Pd3CuAu12 (P4/mmm) by r2SCAN -> closest Au–Au contact distance 2.82 Å, nearest-neighbour bond length d(Cu–Au) 2.82 Å, nearest-neighbour bond length d(Pd–Au) 2.87 Å